First-principles data

With r2SCAN meta-GGA, we obtain for Y<sub>4</sub>InC<sub>2</sub>S (space group P-6m2, No. 187) a principal component of the electric field gradient at the sulfur site of 1.92 ×10²¹ V/m², a sulfur electric field gradient (EFG) asymmetry parameter of 0.00, a S quadrupolar coupling constant C<sub>Q</sub> (absolute value) of 3.22 MHz and a highest nuclear quadrupole resonance frequency of sulfur of 1.61 MHz.

With r2SCAN+rVV10, we obtain for Tl<sub>2</sub>Ag<sub>2</sub>ThTe<sub>4</sub> (space group C2/m, No. 12) a mean Bader atomic volume of thallium of 31.5 Å³, a mean Bader atomic volume of silver of 21.2 Å³, a mean Bader atomic volume of thorium of 23.6 Å³ and a mean Bader atomic volume of tellurium of 38.6 Å³.

With r2SCAN+U+rVV10, we obtain for Cs<sub>2</sub>AgVBr<sub>6</sub> (space group Fm-3m, No. 225) a m*<sub>DOS</sub> (electrons) of 12 mₑ, an effective density of states in the conduction band at 300 K of 1e+21 per cm³, a gap to the next-higher conduction band in the same spin channel of 0.59 eV, an effective mass of holes of 3.1 mₑ, a density of states effective mass of holes of 11 mₑ and a valence band effective density of states N<sub>v</sub> at 300 K of 8.6e+20 per cm³.

With r2SCAN meta-GGA, we obtain for PrPdSn (space group P-62m, No. 189) a mean Bader atomic volume of praseodymium of 21.0 Å³, a mean Bader atomic volume of palladium of 23.7 Å³ and a mean Bader atomic volume of tin of 25.6 Å³.

Calculations on ReO3-type tungsten(VI) oxide with r2SCAN meta-GGA yield a single-crystal elastic constant C11 of 669 GPa, a single-crystal elastic constant C12 of 50.2 GPa and a single-crystal elastic constant C44 of 74.9 GPa.

With r2SCAN+rVV10, we obtain for Cr<sub>2</sub>TiTe<sub>4</sub> (space group C2/m, No. 12) a principal component of the electric field gradient at the chromium site of -0.63 ×10²¹ V/m², a chromium electric field gradient (EFG) asymmetry parameter of 0.34, a Cr quadrupolar coupling constant C<sub>Q</sub> (absolute value) of 2.30 MHz, a highest nuclear quadrupole resonance frequency of chromium of 1.17 MHz, a principal component of the electric field gradient at the titanium site of -2.47 ×10²¹ V/m² and a titanium electric field gradient (EFG) asymmetry parameter of 0.71.

With r2SCAN meta-GGA, we obtain for Rb<sub>3</sub>RhF<sub>6</sub> (space group C2/m, No. 12) a mean atomic volume of 18.7 Å³/atom.

With r2SCAN meta-GGA, we obtain for EuCdPb (space group P6<sub>3</sub>mc, No. 186) a single-crystal elastic constant C11 of 84.3 GPa, a single-crystal elastic constant C12 of 37.4 GPa, a single-crystal elastic constant C13 of 21.1 GPa, a single-crystal elastic constant C33 of 57.4 GPa and a single-crystal elastic constant C44 of 34.9 GPa.

With r2SCAN meta-GGA, we obtain for Y<sub>5</sub>AlSi<sub>5</sub> (space group Cmcm, No. 63) a principal component of the electric field gradient at the aluminum site of -1.92 ×10²¹ V/m², an aluminum electric field gradient (EFG) asymmetry parameter of 0.03, an Al quadrupolar coupling constant C<sub>Q</sub> (absolute value) of 6.80 MHz and a highest nuclear quadrupole resonance frequency of aluminum of 2.04 MHz.

With r2SCAN meta-GGA, we obtain for KVO<sub>2</sub>(IO<sub>3</sub>)<sub>2</sub>·H<sub>2</sub>O (space group P2<sub>1</sub>2<sub>1</sub>2<sub>1</sub>, No. 19) a calculated band gap of 3.32 eV.

With r2SCAN+rVV10, we obtain for C<sub>9</sub>H<sub>11</sub>Cl<sub>3</sub>N<sub>2</sub>O<sub>3</sub> (space group P-1, No. 2) a mean Bader atomic volume of carbon of 7.7 Å³, a mean Bader atomic volume of hydrogen of 5.7 Å³, a mean Bader atomic volume of oxygen of 15.5 Å³, a mean Bader atomic volume of nitrogen of 17.2 Å³ and a mean Bader atomic volume of chlorine of 29.1 Å³.

With r2SCAN meta-GGA, we obtain for Zr<sub>5</sub>ZnAs<sub>3</sub> (space group P6<sub>3</sub>/mcm, No. 193) a 400–700 nm absorption cross section per volume of a sphere in water in the small-particle limit of 16 μm²/μm³ and a 700–1350 nm absorption cross section per volume of a sphere in water in the small-particle limit of 4.5 μm²/μm³.

With r2SCAN meta-GGA, we obtain for PdCuSn (space group I4mm, No. 107) an unscreened plasma frequency of 7.16 eV, a √⟨v_F²⟩ of 10.6 ×10⁵ m/s, a ρ<sub>0</sub> × λ of 10.3 ×10⁻¹⁶ Ω m², a ħω_p,min of 7.06 eV, a ħω_p (max) of 7.21 eV and a best-axis ρλ of 10.2 ×10⁻¹⁶ Ω m².

With r2SCAN meta-GGA, we obtain for ordered Ag<sub>3</sub>Ga<sub>0.5</sub>Al<sub>0.5</sub> (space group R-3, No. 148) a D(E<sub>F</sub>) of 0.25 per eV per atom.

Calculations on Ca<sub>2</sub>Pt<sub>3</sub>Zn (space group R-3m, No. 166) with r2SCAN meta-GGA yield a Zn quadrupolar coupling constant C<sub>Q</sub> (absolute value) of 21.9 MHz and a highest nuclear quadrupole resonance frequency of zinc of 6.56 MHz.

Calculations on Np<sub>2</sub>H<sub>4</sub>S (space group R-3m, No. 166) with r2SCAN meta-GGA yield a principal component of the electric field gradient at the sulfur site of 0.63 ×10²¹ V/m², a sulfur electric field gradient (EFG) asymmetry parameter of 0.69, a S quadrupolar coupling constant C<sub>Q</sub> (absolute value) of 1.06 MHz and a highest nuclear quadrupole resonance frequency of sulfur of 0.573 MHz.